DFT results

According to r2SCAN ΔSCF on r2SCAN+rVV10 geometries, an F atom (bonded to 2 Al of the surface) of reacted NF3 (split into NO (with O from the slab, with no bond to the surface) and 3 × F (on Al)) on amorphous Al₂O₃ surface at a coverage of 7.2 F atoms per nm² (surface coverage 0.90 nm⁻²) (remark: its lab check passed, but had no case like this; one small patch, and a learned potential made the glass; the surface is metastable, as it has a lower form; other products may be lower) has a F 1s binding energy (referenced to the vacuum level of the adsorbate-free surface, calibrated to one measured line) of 693.37 eV.

At the r2SCAN ΔSCF on r2SCAN+rVV10 geometries level, a surface F atom (bonded to 2 Hf; 0.4 Å below the adsorbate-free surface's top heavy atom; one of 2 alike) beside intact adsorbed aniline on fluorinated m-HfO₂(-111) at a coverage of 18.3 F atoms nm⁻² (surface coverage 0.76 nm⁻²) (remark: its lab check passed, but had no case like this; the surface is metastable, as it has a lower form; a bond of the surface opens) shows a F 1s binding energy (referenced to the vacuum level of the adsorbate-free surface, calibrated to one measured line) of 692.14 eV.